SnSi$_2$Ge$_3$ [P3m1] | MACE-MPA-0 (machine-learned potential) | E$_{form}$ 0.08 eV atom⁻¹
CuAl$_3$(010) [C2/m], d$_{slab}$ = 5.6 Å | r2SCAN (remark: doubtful: it includes the strain energy of another functional's geometry) | E$_{surf}$ 1.08 J/m2
LiBiO$_3$ [R-3c], N replacing O, 16.7% N doping | PBE | total magnetization of the cell 1 μB | maximum site-projected spin moment 0.639 μB
CaGaGeH [P3m1], neutral H vacancy, 36-atom cell | rev-vdW-DF2 | computed E$_{LUMO}$ − E$_{HOMO}$ 0.000 eV
Zr$_6$AlSn [Pm-3], neutral Zr vacancy, 32 atoms per supercell | r2SCAN | density of states N(E) averaged over approximately E$_F$ ± 0.4 eV 1.123 states/eV per atom
RuCoNiAl(110) [F-43m], d$_{slab}$ = 8.1 Å | LDA (remark: doubtful: it includes the strain energy of another functional's geometry) | E$_{surf}$ 2.46 J/m2
PdSn$_4$(001) [Ccce], d$_{slab}$ = 9.6 Å | PET-OMAD-S (machine-learned potential) | E$_{surf}$ 0.76 J/m2
In2SeS [P-3m1], neutral In-on-S antisite, under -1.5% of biaxial strain in the (0001) plane, 32-atom cell, from the pure elements | LDA (remark: doubtful: it includes the strain energy of another functional's geometry) | formation enthalpy 3.04 eV
r-BN, two-dimensional crystal, number of layers: 1 | rev-vdW-DF2 | cleaving energy 0.35 J/m2
Mg$_3$GaAlO$_6$ [R3m], Cl replacing O (site 4 of 6), 1 out of 24 | revPBE+D3(BJ) (remark: doubtful) | total magnetization of the cell 0.125 μB | maximum site-projected spin moment 0.012 μB
antifluorite Mg$_2$Ge(111), d$_{slab}$ = 11.1 Å | rSCAN | conduction band minimum below the vacuum level 2.67 eV
orthorhombic tridymite (SiO$_2$) [C222$_1$], (110) face, d$_{slab}$ = 13.1 Å | PBE | conduction band minimum below the vacuum level 4.88 eV; vs lab value: SiO2 (phase not stated): electron affinity 0.9 eV
MnTiO3 [R3c], neutral Mn-on-Ti antisite, 40-atom cell | r2SCAN | total magnetization of the cell 2.999 μB | maximum site-projected spin moment 4.418 μB
CsCl, film with its surfaces parallel to the (001) planes, roughly 14 Å in thickness, outermost Cs sites occupied by Tl | optB88-vdW | E$_{vac}$ − E$_{VBM}$ 6.36 eV
layered hexagonal AlN, Ge replacing Al, 1 out of 16 | PBEsol | energy of substitution 4.96 eV
Rh$_3$Pb$_2$Se$_2$ [R-3m], neutral Rh on the Pb site (6-fold site), vs. pure elements, 28 atoms/cell | MACE-MPA-0 (machine-learned potential) | formation enthalpy 1.79 eV